crystal, space group, functional, total magnetic moment per atom [Bohr magnetons per atom]
monoclinic V3GaO8, "Cm, #8", optB88-vdW, 0.2
CuBrCl, P2/m, rev-vdW-DF2, 0.1